BaSnF6 (Cmme, No. 67) was studied in HSE06+BSE, where its electron–hole binding energy of the lowest direct excitonic state equals 1.749 eV, its lowest optically allowed excitonic transition energy equals 5.266 eV and its refractive index at λ = 589 nm from the Bethe–Salpeter equation equals 1.608.
Within HSE06+BSE, Ta2O5 (Pmmn, No. 59) (-2% biaxial strain in the (001) plane) is found to have an electron–hole binding energy of the lowest direct excitonic state of 0.832 eV and a refractive index at λ = 589 nm from the Bethe–Salpeter equation of 2.170. When unstrained Ta2O5 (phase not stated) is measured, the refractive index is 2.28 (at 400 nm).